[r2SCAN+rVV10] HNEt2 adsorbed on bare α-Al2O3(0001), coverage 0.73 per nm², intact: shortest bond from adsorbate N to surface Al = 1.97 angstrom, largest change in C-N bond length on adsorption = 0.045 angstrom, largest change in C-H bond length on adsorption = -0.013 angstrom
[rev-vdW-DF2] iPr-dad adsorbed on Al/Ni-terminated NiAl(110), iPr-dad: 1,4-diisopropyl-1,4-diazabutadiene: shortest N–Al bond length between adsorbate and surface = 1.93 angstrom, shortest N–Ni bond length between adsorbate and surface = 2.06 angstrom, shortest C–Ni bond length between adsorbate and surface = 2.08 angstrom, longest carbon-carbon bond length in the adsorbate = 1.53 angstrom, d_max(C-N) within the adsorbate = 1.50 angstrom